Simulation summary

| Compound | Space group | System | Functional | Volume [A^3/atom] |
|---|---|---|---|---|
| HfZrSi2C4 | P3m1 | +4.5% biaxial strain in the (0001) plane | MS2 | 14 |
| Ni2Cu3 | P-3m1 | - | PET-OMat-S (machine-learned potential) | 13 |
| Be2PN3 | Cmc21 | - | r2SCAN | 8 |
| Sn2CdAs2 | R-3m | - | r2SCAN | 25 |